Computed values

Compound	System	Theory	Remark	In 1s XPS binding energy shift (initial-state approximation) referenced to the mean of all In sites in the defect-free film [eV]	In 1s binding energy shift in the initial-state approximation, relative to the same atom without the defect [eV]
amorphous In-Zn oxide (In:Zn = 2:1)	In atom (bonded to 5 O; 3.93 Å from the defect) at an O vacancy (charge +2; the missing O was bonded to 2 In and 2 Zn; nearest metals Zn at 2.0 Å, In at 2.2 Å, Zn at 2.3 Å, In at 2.4 Å and In at 3.6 Å)	r2SCAN	not checked against measurements; a learned potential made the glass; includes a lasting rearrangement of the glass; without the cell's charged background, about 0.2 eV higher per unit of positive charge; with the core hole its sign may differ	0.47	0.37